Simulation summary

Compound & System & Method & Remark & Result \\
\hline
Al(C$_{2}$H$_{5}$)$_{2}$F(ads) → Al(C$_{2}$H$_{5}$)F(ads) + C$_{2}$H$_{5}$(ads) on mixed-terminated (Al/Co) CoAl(110) & - & optB88-vdW//rev-vdW-DF2 & this method puts whole depositions too far uphill & reaction energy (each species adsorbed separately) -0.30 eV \\
vacuum-separated Hf$_{0.5}$Zr$_{0.5}$O$_{2}$ (101) slab containing 5 cation planes and constructed from the tetragonal structure (space group P42/nmc) & indices defined for lattice constants 3.6, 3.6, 5.2 Å, hafnium and zirconium occupying alternate planes, double-sided adsorption with 3 H$_{2}$O per side in a 45 Å² cell & r2SCAN on r2SCAN+rVV10 geometries & not checked against measurements; it may have no barrier to the lower form; sensitive to the arrangement of H; only metastable & magnitude of the difference between its faces' vacuum levels 0.29 eV \\
interstitial H near the a-HfO$_{2}$/a-InGaZn$_{4}$O$_{7}$ interface & on the a-InGaZn$_{4}$O$_{7}$ side, 1.1 Å from interface 1, bonds: 1 O at charge +1, 1 Hf and 1 Zn at charge -1, Fermi level at the valence band maximum of a-InGaZn$_{4}$O$_{7}$, chemical potential from H$_{2}$ molecules & HISS & one site in one model; not checked against measurements & formation energy (charge +1) -3.58 eV; formation energy (charge -1) 4.11 eV \\
gas-phase dissociation MoMeF5⁻ → MoMeF4 + F⁻ & - & ωB97M-V//ωB97X-D3(BJ) & not checked against measurements & dissociation energy at 0 K 3.46 eV \\